DFT results

When neutral V_Si (9-fold site) in monoclinic PtLa2Si2 (C2/m, monoclinic) (cell size N_atoms = 30) is calculated with hybrid DFT (HSE06), the density of states within about 0.4 eV of the Fermi level is 0.512 states/eV per atom.
We ran HISS on tetragonal NbTa4Ge3 (I4/mcm, tetragonal) and found that its density of states within about 0.4 eV of the Fermi level is 0.374 states/eV per atom.
When BaMg2AuSi (I4mm) is calculated with AM05, the density of states within about 0.4 eV of the Fermi level is 0.422 states/eV per atom.
We ran HSEsol on Si_Ge (site 1 of 3) in tetragonal Cu4La2Ge3As (P4mm, tetragonal) (on 1 of 9 sublattice sites) and found that its density of states within about 0.4 eV of the Fermi level is 0.145 states/eV per atom.
When a neutral W vacancy in TiTaWRu (P4mm) (32-atom cell) is calculated with vdW-DF3-opt2, the density of states within about 0.4 eV of the Fermi level is 0.691 states/eV per atom.
When Sc substituting for V in rutile VO2 (P42/mnm) (1 in 8) is calculated with hybrid DFT (HSE06), the density of states within about 0.4 eV of the Fermi level is 0.039 states/eV per atom, the spin polarisation near the Fermi level is 100 %, the net spin moment of the cell is 6 μB and the largest spin moment on one atom is 1.026 μB.
When tetragonal ZrY2P3 (I4/mmm, tetragonal) is calculated with DFT (PBEsol) (remark: doubtful: the average over energy may be far from the value at the Fermi level itself, and can even change the other way), the density of states within about 0.4 eV of the Fermi level is 0.281 states/eV per atom.
When a neutral Al vacancy (site 3 of 3) in ScCo4Al3 (P4/mmm) (32-atom cell) is calculated with DFT (r2SCAN), the density of states within about 0.4 eV of the Fermi level is 0.346 states/eV per atom.
When MoIrCo2 (P4/mmm) is calculated with r2SCAN+rVV10, the density of states within about 0.4 eV of the Fermi level is 0.770 states/eV per atom, the spin polarisation near the Fermi level is 9.18 % and the largest spin moment on one atom is 0.896 μB.
When Ge_Al (next to 4 Ag and 8 Al) in monoclinic Al5Ag6 (Cm, monoclinic) (on 1 of 15 sublattice sites) is calculated with hybrid DFT (HSE06), the density of states within about 0.4 eV of the Fermi level is 0.272 states/eV per atom.
We ran DFT (r2SCAN) on Pd_Pt (site 1 of 5) in tetragonal Pt14MnNb (P4/mmm, tetragonal) (on 1 of 28 sublattice sites) and found that its density of states within about 0.4 eV of the Fermi level is 0.939 states/eV per atom, its spin polarisation near the Fermi level is 6.23 %, its net spin moment of the cell is 9.232 μB and its largest spin moment on one atom is 4.032 μB.
When a neutral Sc vacancy (next to 1 Al, 7 Mg and 6 Sc) in Mg5Sc6Al (Cmmm) (36-atom cell) is calculated with HSE12s, the density of states within about 0.4 eV of the Fermi level is 0.752 states/eV per atom.
When neutral V_As (4-fold site) in trigonal Mn2Cu2Ca3As4 (P-3m1, trigonal) (cell size N_atoms = 33) is calculated with DFT (r2SCAN), the density of states within about 0.4 eV of the Fermi level is 0.285 states/eV per atom, the spin polarisation near the Fermi level is 5.11 %, the net spin moment of the cell is 0.770 μB and the largest spin moment on one atom is 4.238 μB.
We ran hybrid DFT (HSE06) on orthorhombic ZnRu2V (Immm, orthorhombic) and found that its density of states within about 0.4 eV of the Fermi level is 0.644 states/eV per atom.
When cubic GaNiMo6 (Pm-3, cubic) is calculated with BEEF-vdW, the density of states within about 0.4 eV of the Fermi level is 0.830 states/eV per atom.
When Ti4AlSiC2 (P-6m2) is calculated with MS-B86bl, the density of states within about 0.4 eV of the Fermi level is 0.379 states/eV per atom.
We ran hybrid DFT (HSE06) on tetragonal Al4CuMo (P4/mmm, tetragonal) and found that its density of states within about 0.4 eV of the Fermi level is 0.398 states/eV per atom.
We ran optB88-vdW on Cr3Ir (Pm-3n) and found that its density of states within about 0.4 eV of the Fermi level is 1.417 states/eV per atom.
When monoclinic V2CoS4 (C2/m, monoclinic) is calculated with DFT (PBEsol), the density of states within about 0.4 eV of the Fermi level is 0.634 states/eV per atom, the shear modulus (Hill average) is 90.29 GPa, the Young's modulus (Hill average) is 220.6 GPa, the Poisson's ratio (Hill average) is 0.222, the longitudinal speed of sound in a polycrystal is 7.092 km/s and the transverse speed of sound in a polycrystal is 4.242 km/s.
We ran r2SCAN+rVV10 on tetragonal PbZr2O2 (I4/mmm, tetragonal) and found that its density of states within about 0.4 eV of the Fermi level is 0.420 states/eV per atom.
When Si substituting for Sb (next to 1 Au, 2 Pt and 1 Sb) in Pt3AuSb8 (R-3) (1 in 16) is calculated with DFT (PBEsol), the density of states within about 0.4 eV of the Fermi level is 0.258 states/eV per atom.
We ran hybrid DFT (HSE06) on Cl_O (3-fold site) in M-europium orthotantalate (on 1 of 16 sublattice sites) and found that its density of states within about 0.4 eV of the Fermi level is 0.217 states/eV per atom, its spin polarisation near the Fermi level is 100 %, its net spin moment of the cell is 25 μB and its largest spin moment on one atom is 6.294 μB.
We ran DFT (LDA) on Ga_Pt in L12 AgPt3 (Pm-3m, cubic) (with 3.7% gallium) and found that its density of states within about 0.4 eV of the Fermi level is 0.837 states/eV per atom.
When P_S (site 4 of 5) in trigonal TaHf2S5Te (P3m1, trigonal) (on 1 of 20 sublattice sites) is calculated with r2SCAN+D3(BJ), the density of states within about 0.4 eV of the Fermi level is 0.358 states/eV per atom.
When F substituting for C in HfNb2CN2 (I4mm) (1 in 5) is calculated with BEEF-vdW, the density of states within about 0.4 eV of the Fermi level is 0.357 states/eV per atom.
We ran WC on tetragonal GaNb2 (I4/mmm, tetragonal) and found that its density of states within about 0.4 eV of the Fermi level is 0.881 states/eV per atom.
When Ag_Cu (site 2 of 4) in trigonal Cu4Ca3Sr (P3m1, trigonal) (on 1 of 16 sublattice sites) is calculated with DFT (r2SCAN), the density of states within about 0.4 eV of the Fermi level is 0.583 states/eV per atom.
When LaZnSi (P63/mmc) is calculated with hybrid DFT (HSE06), the density of states within about 0.4 eV of the Fermi level is 0.484 states/eV per atom.
When monoclinic ZrHf2Ca3As6 (C2/m, monoclinic) is calculated with DFT (r2SCAN), the density of states within about 0.4 eV of the Fermi level is 0.124 states/eV per atom.
When Ga_Ta (site 3 of 3) in 4H(a)-tantalum diselenide (on 1 of 12 sublattice sites) is calculated with DFT (r2SCAN), the density of states within about 0.4 eV of the Fermi level is 0.561 states/eV per atom.
We ran optB86b-vdW on monoclinic Pd4WHf3Si4 (Pm, monoclinic) and found that its density of states within about 0.4 eV of the Fermi level is 0.466 states/eV per atom.
When neutral Ir_Si in tetragonal Ir2SrSi2 (I4/mmm, tetragonal) (cell size N_atoms = 45) is calculated with DFT (PBEsol), the density of states within about 0.4 eV of the Fermi level is 0.371 states/eV per atom.